Task: estimate the HSE06 hybrid DFT result for a silicon–lithium defect pair (Si<sub>Hf</sub>–Li<sub>i</sub>) in baddeleyite-type hafnia (charge-state-specific ground-state geometry) (remark: not checked against measurements).
Answer: P<sub>min</sub> (q = +1, E<sub>F</sub> at VBM), lowest principal value of the elastic dipole tensor P<sub>ij</sub> (P > 0 for expansion) -19.4 eV, middle eigenvalue of the elastic dipole tensor, charge state +1, E<sub>F</sub> at the valence band maximum (positive for lattice expansion) -4.5 eV and largest elastic dipole eigenvalue at charge +1, Fermi energy at the valence-band maximum (positive if the lattice expands) 4.7 eV